{"formula": "gallium nitride covered by a-BO0.6N0.6", "xc": "dielectric-dependent PBE0", "remark": "a learned potential made the glass", "calculated dielectric film band gap (Eg) [eV]": 6.899}
{"formula": "aluminum phosphide (001)–barium interface", "xc": "DFT-r2SCAN", "interfacial energy γ [J/m^2]": -1.10}
{"formula": "LaSi2 on InGaAs2(110)", "xc": "r2SCAN with HSE06 band edges", "remark": "this method failed a lab check: a barrier's change between two contacts on one III–V crystal; this method failed a lab check: a barrier's change between two nitrides or other such compounds on Si or Ge", "φBn [eV]": -0.16, "φBp [eV]": 0.68}
{"formula": "TiC on GaN(10-10)", "xc": "r2SCAN with HSE06 band edges", "remark": "this method failed its lab check", "φBn [eV]": 0.77, "φBp [eV]": 2.38}
{"formula": "Zr3Ba on top of a-HfO2", "xc": "DFT-r2SCAN", "remark": "a learned potential made the glass", "metal work function after separation from the dielectric [eV]": 2.451, "ideal work of separation with unrelaxed surfaces [J/m^2]": 2.502}
{"formula": "hafnium oxide (100) [Pca21]/tungsten(100) [Im-3m] junction", "xc": "r2SCAN+rVV10", "remark": "an idealized interface; this method failed its lab check", "static (relaxed-ion) inverse interfacial capacitance [m²/F]": -0.1, "extra SiO₂-equivalent thickness with electronic and lattice screening [Å]": 0.0}
{"formula": "KTa0.25Nb0.75O3/KNbO3 on NaTa0.25Nb0.75O3(001)", "xc": "a dielectric-dependent hybrid + spin-orbit coupling", "remark": "this method failed a lab check: barrier for electrons", "conduction-band offset (KNbO3 minus KTa0.25Nb0.75O3) [eV]": -0.100}
{"formula": "I41/amd YSi2(103) on Ibam SiSe2(100)", "xc": "r2SCAN+rVV10", "shortest nearest-neighbor distance across the interface [Å]": 3.06, "dipole-induced potential shift at the interface [eV]": 0.31}
{"formula": "germanium/In0.125Ga0.875As0.5625P0.4375 on a (110) GaAs substrate", "xc": "HSE06 + spin-orbit coupling", "valence-band offset (Ge minus In0.125Ga0.875As0.5625P0.4375) [eV]": 0.723, "calculated energy gap of Ge [eV]": 0.711, "calculated energy gap of In0.125Ga0.875As0.5625P0.4375 [eV]": 1.527}
{"formula": "film of holmium(10-10) [P63/mmc] on lanthanum aluminate (110) [Pm-3m]", "xc": "r2SCAN+rVV10 with HSE06 band edges", "remark": "this method failed a lab check: a barrier's change between two metals on one substrate; 4f levels left out", "φBn [eV]": 0.31, "φBp [eV]": 4.55}
{"formula": "trinickel diselenide (01-12) [R32]/GST124(0001) [R-3m] junction", "xc": "r2SCAN+rVV10", "remark": "this method failed a lab check: work of separation", "interfacial work of separation [J/m^2]": 0.23}
{"formula": "WSi2(110)/Si(111) contact with Sb dopant atoms on interfacial Si sites", "case": "1.95 × 10¹⁴ atoms per square centimeter", "xc": "DFT-r2SCAN", "remark": "a nearly equal site gives another shift; the contact is strongly strained; an idealized interface; this method failed its lab check", "ΔE vs. main interface site (Si site, Si interior) [eV]": 0.63, "E(Si site, 6th atomic layer of Si) − E(main interface site) [eV]": 0.57, "energy for Si-site substitution in the third atomic layer of Si with respect to the main interfacial site [eV]": 0.26, "ΔE (substituting for Si in Si atomic layer 2, relative to the main interface site) [eV]": 0.00, "energy with respect to the main interfacial site when replacing Si in the first atomic layer of silicon [eV]": 0.06, "dopant energy on the Si sublattice deep inside WSi2, relative to the primary interface site [eV]": 2.71}
{"formula": "crystalline Ru3Zr on amorphous ZrO2 with 2 O/nm² between them", "xc": "r2SCAN with HSE06 band edges", "remark": "a learned potential made the glass; doubtful", "φBp [eV]": 3.588}
{"formula": "lead titanate/yttrium scandate on a (001) K0.5Ag0.5TaO3 substrate", "xc": "a dielectric-dependent hybrid + spin-orbit coupling", "valence-band offset (PbTiO3 minus YScO3) [eV]": 1.113, "calculated energy gap of PbTiO3 [eV]": 2.428, "calculated energy gap of YScO3 [eV]": 6.659}
{"formula": "molybdenum phosphide (0001) [P-6m2]/NdSF(001) [P4/nmm] junction", "xc": "r2SCAN+rVV10", "remark": "this method failed a lab check: work of separation", "interfacial work of separation [J/m^2]": 2.36}
{"formula": "Pm-3m HoTl(100) on Fm-3m KI(100)", "xc": "r2SCAN+rVV10", "remark": "this method failed a lab check: work of separation", "interfacial work of separation [J/m^2]": 0.37}